hexagonal MoNiSn (P6_3/mmc, No. 194) | GGA-PBEsol | wavenumber of the lowest-lying optical phonon at the Brillouin zone centre (negative if imaginary) 89.55 cm⁻¹ | phonon-limited in-plane resistivity ρab at 300 K 40.80 uOhm cm | phonon-limited resistivity along the c axis at 300 K 40.93 uOhm cm | EPC constant λ 0.520 | electronic mean free path ℓ at 300 K 2.632 nm
Zr2W (C2/m), on the lattice of Ti2W | HSE | theoretical VBM–CBM gap 0.00 eV